DFT results

PBE0-D3(BJ) predicts that gaseous GeCl4(PMe3) has a dipole moment of 8.12 D, a highest occupied molecular orbital (HOMO) energy of -7.71 eV, a calculated frontier orbital energy gap of 5.46 eV, a ZPE of 315.7 kJ/mol, a standard entropy S° at 298 K of 505 J/(mol K) and a harmonic wavenumber of the strongest infrared band of 382 cm⁻¹.

PBE0-D3(BJ) gives gaseous RuH2(CO)4 a dipole moment of 0.78 D, a highest occupied molecular orbital (HOMO) energy of -8.29 eV, a calculated frontier orbital energy gap of 7.05 eV, a ZPE of 128.2 kJ/mol, a standard entropy S° at 298 K of 413 J/(mol K) and a harmonic wavenumber of the strongest infrared band of 2150 cm⁻¹.

ωB97M-V without VV10//ωB97X-D3(BJ) predicts that gaseous LaCl2(OiPr) (name: dichloro(isopropoxo)lanthanum) has a dipole moment of 4.36 D.

PBE0-D3(BJ) predicts that gaseous ScCp2H has a dipole moment of 1.95 D, a highest occupied molecular orbital (HOMO) energy of -6.50 eV, a calculated frontier orbital energy gap of 5.13 eV, a ZPE of 456.2 kJ/mol, a standard entropy S° at 298 K of 415 J/(mol K) and a harmonic wavenumber of the strongest infrared band of 807 cm⁻¹.

ωB97X-D3(BJ) predicts that gaseous IrH(acac)(NH2)(CO)2 (acac: acetylacetonate) has a dipole moment of 1.61 D.

PBE0-D3(BJ) predicts that gaseous Mo(NMe2)4 has a dipole moment of 0.00 D, a highest occupied molecular orbital (HOMO) energy of -3.98 eV, a calculated frontier orbital energy gap of 3.64 eV, a ZPE of 857.1 kJ/mol, a standard entropy S° at 298 K of 585 J/(mol K) and a harmonic wavenumber of the strongest infrared band of 2972 cm⁻¹.

ωB97X-D3(BJ) predicts that gaseous Hf(NH2)I3 has a dipole moment of 2.53 D.

PBE0-D3(BJ) predicts that gaseous Zn(hmds)2 (hmds: bis(trimethylsilyl)amido) has a dipole moment of 0.02 D, a highest occupied molecular orbital (HOMO) energy of -6.71 eV, a calculated frontier orbital energy gap of 6.23 eV, a ZPE of 1198.8 kJ/mol, a standard entropy S° at 298 K of 867 J/(mol K) and a harmonic wavenumber of the strongest infrared band of 907 cm⁻¹.